At the ωB97M-V/SMD//B3LYP-D4 level, the fourth transition state in the aqueous cleavage of the Si-O bond of Si(OH)2F-OSi(OH)3 (a cluster model of SiO2) by NH3 (3 further explicit waters, etchant at 1 mol/L, associative path; at this point: Si-O breaks) shows a Si-O Wiberg bond order (bond to the leaving group) of 0.15, an intrinsic atomic orbital charge on the central Si of 1.88 e and an intrinsic atomic orbital charge on the leaving O of -0.89 e.
According to ωB97M-V/SMD//B3LYP-D4, the first intermediate in the aqueous cleavage of the Si-O bond of SiF2-O in the ring SiF2O(SiH2O)2 (a cluster model of strained SiO2) by water (3 further explicit waters, in pure water, associative path; at this point: adduct) has a Si-O Wiberg bond order (bond to the leaving group) of 0.68, an intrinsic atomic orbital charge on the central Si of 1.98 e and an intrinsic atomic orbital charge on the leaving O of -1.03 e.
At the ωB97M-V/SMD//B3LYP-D4 level, the second intermediate in the aqueous cleavage of the Si-O bond of Si(OH)F2-OSiH3 (a cluster model of SiO2) by water (helped by H2PO4⁻) (3 further explicit waters, etchant at 1 mol/L, associative path; at this point: adduct) shows a Si-O Wiberg bond order (bond to the leaving group) of 0.64, an intrinsic atomic orbital charge on the central Si of 1.94 e and an intrinsic atomic orbital charge on the leaving O of -1.01 e.
According to ωB97M-V/SMD//B3LYP-D4, the second transition state (TS2) in the mechanism by which H3PO4 cleaves the Si–O bond of Si(OSiH3)3-OH (a cluster representing SiO2) in water (3 further explicit waters, etchant at 1 mol/L, associative path; at this point: H transfer) has a Si-O Wiberg bond order (bond to the leaving group) of 0.49, an intrinsic atomic orbital charge on the central Si of 1.87 e and an intrinsic atomic orbital charge on the leaving O of -0.79 e.
According to ωB97M-V/SMD//B3LYP-D4, the intermediate in the aqueous cleavage of the Si-O bond of Si(NH2)(OH)2-OSiH3 (a cluster model of silicon oxynitride) by F⁻ (3 further explicit waters, etchant at 1 mol/L, associative path; at this point: adduct) has a Si-O Wiberg bond order (bond to the leaving group) of 0.52, an intrinsic atomic orbital charge on the central Si of 1.86 e, an intrinsic atomic orbital charge on the leaving O of -1.03 e and a Si-F Wiberg bond order (new bond) of 0.46.
At the ωB97M-V/SMD//B3LYP-D4 level, the second intermediate in the aqueous cleavage of the Si-O bond of SiF2-O in the ring SiF2O(SiH2O)3 (a cluster model of SiO2) by HF2⁻ (3 further explicit waters, etchant at 1 mol/L, associative path; at this point: adduct) shows a Si-O Wiberg bond order (bond to the leaving group) of 0.48, an intrinsic atomic orbital charge on the central Si of 1.94 e and an intrinsic atomic orbital charge on the leaving O of -0.97 e.
At the ωB97M-V/SMD//B3LYP-D4 level, the third transition state in the aqueous cleavage of the Si-O bond of Si(OH)3-OAs(OH)2 (a cluster model of arsenic-doped oxide) by HF2⁻ (3 further explicit waters, etchant at 1 mol/L, associative path; at this point: Si-O breaks) shows a Si-O Wiberg bond order (bond to the leaving group) of 0.23, an intrinsic atomic orbital charge on the central Si of 1.93 e and an intrinsic atomic orbital charge on the leaving O of -0.81 e.
At the ωB97M-V/SMD//B3LYP-D4 level, the aqueous Si–O cleavage intermediate of Si(OH)2F-OSi(OH)3 (cluster model for SiO2) with OH⁻ as the attacking species (3 further explicit waters, etchant at 1 mol/L, associative path; at this point: adduct) shows a Si-O Wiberg bond order (bond to the leaving group) of 0.56, an intrinsic atomic orbital charge on the central Si of 1.91 e and an intrinsic atomic orbital charge on the leaving O of -1.05 e.
At the ωB97M-V/SMD//B3LYP-D4 level, the first transition state in the aqueous cleavage of the Si-O bond of Si(OH)3-OSiH3 (a cluster model of SiO2) by water (helped by F⁻) (3 further explicit waters, etchant at 1 mol/L, associative path; at this point: Si-O forms and H transfer) shows a Si-O Wiberg bond order (bond to the leaving group) of 0.63, an intrinsic atomic orbital charge on the central Si of 1.89 e, an intrinsic atomic orbital charge on the leaving O of -1.02 e and a Si-O Wiberg bond order (forming bond) of 0.23.
According to ωB97M-V/SMD//B3LYP-D4, the third transition state in the aqueous cleavage of the Si-O bond of Si(NH2)3-OSiH3 (a cluster model of silicon oxynitride) by HF with H3O⁺ (3 further explicit waters, etchant at 1 mol/L, its parts already together, associative path; at this point: Si-O forms) has a Si-O Wiberg bond order (bond to the leaving group) of 0.68, an intrinsic atomic orbital charge on the central Si of 1.83 e, an intrinsic atomic orbital charge on the leaving O of -1.02 e and a Si-O Wiberg bond order (forming bond) of 0.14.
According to ωB97M-V/SMD//B3LYP-D4, the third transition state in the aqueous cleavage of the Si-O bond of Si(OH)2-O in the ring Si(OH)2O(SiH2O)4 (a cluster model of SiO2) by water (3 further explicit waters, in pure water, associative path; at this point: H transfer) has a Si-O Wiberg bond order (bond to the leaving group) of 0.41, an intrinsic atomic orbital charge on the central Si of 1.86 e and an intrinsic atomic orbital charge on the leaving O of -0.90 e.
According to ωB97M-V/SMD//B3LYP-D4, the second transition state in the aqueous cleavage of the Si-O bond of Si(CH3)2(OH)-OSiH3 (a cluster model of a low-k organosilicate) by HF (3 further explicit waters, etchant at 1 mol/L, associative path; at this point: H transfer) has a Si-O Wiberg bond order (bond to the leaving group) of 0.50, an intrinsic atomic orbital charge on the central Si of 1.72 e and an intrinsic atomic orbital charge on the leaving O of -1.02 e.
According to ωB97M-V/SMD//B3LYP-D4, the second intermediate in the aqueous cleavage of the Si-O bond of SiF3-OSi(CH3)3 (a cluster model of a silylated oxide or low-k film) by acid hydrolysis with H3O⁺ (3 further explicit waters, etchant at 1 mol/L, associative path; at this point: adduct) has a Si-O Wiberg bond order (bond to the leaving group) of 0.65, an intrinsic atomic orbital charge on the central Si of 2.01 e and an intrinsic atomic orbital charge on the leaving O of -0.96 e.
According to ωB97M-V/SMD//B3LYP-D4, the first transition state in the aqueous cleavage of the Si-O bond of Si(OH)-O at a corner of the cube Si8O12, whose other corners bear H (a cluster model of SiO2) by HF with H3O⁺ (3 further explicit waters, etchant at 1 mol/L, its parts already together, associative path; at this point: Si-F forms and H transfer) has a Si-O Wiberg bond order (bond to the leaving group) of 0.65, an intrinsic atomic orbital charge on the central Si of 1.94 e, an intrinsic atomic orbital charge on the leaving O of -1.02 e and a Si-F Wiberg bond order (forming bond) of 0.20.
At the ωB97M-V/SMD//B3LYP-D4 level, the third intermediate in the aqueous cleavage of the Si-O bond of Si(OH)F2-OSiH3 (a cluster model of SiO2) by NH3 (3 further explicit waters, etchant at 1 mol/L, associative path; at this point: adduct) shows a Si-O Wiberg bond order (bond to the leaving group) of 0.33, an intrinsic atomic orbital charge on the central Si of 1.90 e, an intrinsic atomic orbital charge on the leaving O of -0.85 e and a Si-N Wiberg bond order (new bond) of 0.45.
At the ωB97M-V/SMD//B3LYP-D4 level, the third transition state in the aqueous cleavage of the Si-O bond of Si(OSiH3)3-OSiH3 (a cluster model of SiO2) by HF with H3O⁺ (3 further explicit waters, etchant at 1 mol/L, its parts already together, associative path; at this point: Si-O breaks) shows a Si-O Wiberg bond order (bond to the leaving group) of 0.21, an intrinsic atomic orbital charge on the central Si of 1.94 e and an intrinsic atomic orbital charge on the leaving O of -0.85 e.
According to ωB97M-V/SMD//B3LYP-D4, the second intermediate in the aqueous cleavage of the Si-O bond of Si(OH)3-OAl(OH)2(H2O) (a cluster model of a silicate of Al) by water (3 further explicit waters, in pure water, associative path; at this point: adduct) has a Si-O Wiberg bond order (bond to the leaving group) of 0.35, an intrinsic atomic orbital charge on the central Si of 1.88 e and an intrinsic atomic orbital charge on the leaving O of -0.86 e.
According to ωB97M-V/SMD//B3LYP-D4, the first transition state in the aqueous cleavage of the Si-O bond of SiF3-OPO(OH)2 (a cluster model of phosphosilicate glass) by water (3 further explicit waters, in pure water, associative path; at this point: Si-O forms) has a Si-O Wiberg bond order (bond to the leaving group) of 0.72, an intrinsic atomic orbital charge on the central Si of 2.10 e, an intrinsic atomic orbital charge on the leaving O of -0.98 e and a Si-O Wiberg bond order (forming bond) of 0.19.
According to ωB97M-V/SMD//B3LYP-D4, the third intermediate in the aqueous cleavage of the Si-O bond of Si(OH)2F-OSi(OH)3 (a cluster model of SiO2) by NH3 (3 further explicit waters, etchant at 1 mol/L, associative path; at this point: adduct) has a Si-O Wiberg bond order (bond to the leaving group) of 0.34, an intrinsic atomic orbital charge on the central Si of 1.86 e, an intrinsic atomic orbital charge on the leaving O of -0.85 e and a Si-N Wiberg bond order (new bond) of 0.44.
According to ωB97M-V/SMD//B3LYP-D4, the intermediate in the aqueous cleavage of the Si-O bond of Si(OSiH3)2(SiH3)-OSiH3 (a cluster model of silicon's native oxide) by HF (3 further explicit waters, etchant at 1 mol/L, associative path; at this point: adduct) has a Si-O Wiberg bond order (bond to the leaving group) of 0.46, an intrinsic atomic orbital charge on the central Si of 1.53 e, an intrinsic atomic orbital charge on the leaving O of -0.97 e and a Si-F Wiberg bond order (new bond) of 0.45.
At the ωB97M-V/SMD//B3LYP-D4 level, the fourth intermediate in the aqueous cleavage of the Si-O bond of Si(OSi(OH)3)F2-OSi(OH)3 (a cluster model of SiO2) by F⁻ (3 further explicit waters, etchant at 1 mol/L, associative path; at this point: adduct) shows a Si-O Wiberg bond order (bond to the leaving group) of 0.56, an intrinsic atomic orbital charge on the central Si of 1.94 e and an intrinsic atomic orbital charge on the leaving O of -1.04 e.
At the ωB97M-V/SMD//B3LYP-D4 level, the third transition state in the aqueous cleavage of the Si-O bond of Si(C2H5)(OH)2-OSiH3 (a cluster model of a low-k film or a silane's monolayer) by HF (3 further explicit waters, etchant at 1 mol/L, associative path; at this point: Si-O breaks) shows a Si-O Wiberg bond order (bond to the leaving group) of 0.17, an intrinsic atomic orbital charge on the central Si of 1.86 e and an intrinsic atomic orbital charge on the leaving O of -0.88 e.
At the ωB97M-V/SMD//B3LYP-D4 level, the fifth transition state in the aqueous cleavage of the Si-O bond of SiF3-OSiH3 (a cluster model of SiO2) by H2PO4⁻ (3 further explicit waters, etchant at 1 mol/L, associative path; at this point: Si-O breaks) shows a Si-O Wiberg bond order (bond to the leaving group) of 0.05, an intrinsic atomic orbital charge on the central Si of 2.00 e and an intrinsic atomic orbital charge on the leaving O of -0.92 e.
According to ωB97M-V/SMD//B3LYP-D4, the intermediate in the aqueous cleavage of the Si-O bond of Si(OH)3-OSiH3 (a cluster model of SiO2) by NH2O⁻ (3 further explicit waters, etchant at 1 mol/L, associative path; at this point: adduct) has a Si-O Wiberg bond order (bond to the leaving group) of 0.56, an intrinsic atomic orbital charge on the central Si of 1.85 e and an intrinsic atomic orbital charge on the leaving O of -1.04 e.
According to ωB97M-V/SMD//B3LYP-D4, intermediate 1 in the scission of the Si-O bond of SiO2 (cluster model Si(OSiH3)2(OH)-OSiH3) by NH3 in an aqueous medium (3 further explicit waters, etchant at 1 mol/L, associative path; at this point: adduct) has a Si-O Wiberg bond order (bond to the leaving group) of 0.67, an intrinsic atomic orbital charge on the central Si of 1.84 e, an intrinsic atomic orbital charge on the leaving O of -1.02 e and a Si-N Wiberg bond order (new bond) of 0.41.
At the ωB97M-V/SMD//B3LYP-D4 level, the second intermediate in the aqueous cleavage of the Si-O bond of Si(OH)F2-OSiH3 (a cluster model of SiO2) by water (helped by H3PO4) (3 further explicit waters, etchant at 1 mol/L, associative path; at this point: adduct) shows a Si-O Wiberg bond order (bond to the leaving group) of 0.54, an intrinsic atomic orbital charge on the central Si of 1.97 e and an intrinsic atomic orbital charge on the leaving O of -1.00 e.
According to ωB97M-V/SMD//B3LYP-D4, the intermediate in the aqueous cleavage of the Si-O bond of Si(CH3)(OCH3)(CH2OC(O)(C(CH3)(=CH2)))-OCH3 by acid hydrolysis with H3O⁺ (3 further explicit waters, etchant at 1 mol/L, associative path; at this point: adduct) has a Si-O Wiberg bond order (bond to the leaving group) of 0.41, an intrinsic atomic orbital charge on the central Si of 1.62 e and an intrinsic atomic orbital charge on the leaving O of -0.57 e.
At the ωB97M-V/SMD//B3LYP-D4 level, Si(OSiH3)(OH)F-OSiH3 (SiO2 cluster model) + H2O at TS1 of aqueous Si-O bond cleavage (3 further explicit waters, in pure water, associative path; at this point: Si-O forms) shows a Si-O Wiberg bond order (bond to the leaving group) of 0.71, an intrinsic atomic orbital charge on the central Si of 1.94 e, an intrinsic atomic orbital charge on the leaving O of -1.02 e and a Si-O Wiberg bond order (forming bond) of 0.23.
According to ωB97M-V/SMD//B3LYP-D4, the second transition state in the aqueous cleavage of the Si-O bond of SiF3-OB(OH)2 (a cluster model of borosilicate glass) by water (3 further explicit waters, in pure water, associative path; at this point: H transfer) has a Si-O Wiberg bond order (bond to the leaving group) of 0.65, an intrinsic atomic orbital charge on the central Si of 2.04 e and an intrinsic atomic orbital charge on the leaving O of -0.88 e.
According to ωB97M-V/SMD//B3LYP-D4, the second transition state in the aqueous cleavage of the Si-O bond of Si(OH)3-OGe(OH)3 (a cluster model of SiGe's oxide) by F⁻ (3 further explicit waters, etchant at 1 mol/L, associative path; at this point: Si-O breaks) has a Si-O Wiberg bond order (bond to the leaving group) of 0.23, an intrinsic atomic orbital charge on the central Si of 1.94 e and an intrinsic atomic orbital charge on the leaving O of -1.00 e.
According to ωB97M-V/SMD//B3LYP-D4, the third intermediate in the aqueous cleavage of the Si-O bond of SiF3-OSi(OH)3 (a cluster model of SiO2) by HF2⁻ (3 further explicit waters, etchant at 1 mol/L, associative path; at this point: adduct) has a Si-O Wiberg bond order (bond to the leaving group) of 0.37, an intrinsic atomic orbital charge on the central Si of 2.01 e and an intrinsic atomic orbital charge on the leaving O of -0.85 e.
According to ωB97M-V/SMD//B3LYP-D4, the first transition state in the aqueous cleavage of the Si-O bond of Si(OSiH3)2(NH2)-OSiH3 (a cluster model of silicon oxynitride) by HF with H3O⁺ (3 further explicit waters, etchant at 1 mol/L, its parts already together, associative path; at this point: Si-F forms and 2 H transfers) has a Si-O Wiberg bond order (bond to the leaving group) of 0.77, an intrinsic atomic orbital charge on the central Si of 1.91 e, an intrinsic atomic orbital charge on the leaving O of -1.00 e and a Si-F Wiberg bond order (forming bond) of 0.15.